Calculations on zincblende LiF (F-43m, #216) with HSE yield a calculated bandgap energy of 10.03 eV. In experiments on LiF (NaCl structure, Fm-3m), the band gap is 13.6 eV.

Calculations on SrBr3 (P-1, #2) with SOGGA11-X yield a calculated bandgap energy of 4.25 eV.